Simulation summary

r²SCAN run on Si vacancy with added H near the interface of SiO2 on Si0.75Ge0.25(001) strained to Si, 0.9 Å into the Si0.75Ge0.25 from interface 1 (remark: one site in one model; one charge is only metastable; the passivant doesn't stay bonded at the defect; the defect moves or rebonds away from this site; includes a wider rearrangement of the stack; the same calculation in HSE06 missed its lab check) finished: energy of the +1/0 transition level relative to the valence-band edge of Si₀.₇₅Ge₀.₂₅ = -0.17 eV